First-principles data

With r2SCAN+rVV10, we obtain for the reaction [S]* + SiH2I2 → I* + [S]SiH2I* at a full inhibitor layer of butanethiol (bound by BuSH → C4H9* + S* + ½ H2; 2.7 per nm²) on clean W(110) (1.48 nm² cell) a Bader charge of the reacting W atom at the transition state of 0.14 e, a Bader charge of the reacting S atom at the transition state of -0.97 e, a Bader charge of the reacting Si atom at the transition state of 2.04 e and a Bader charge of the reacting I atom at the transition state of -0.27 e.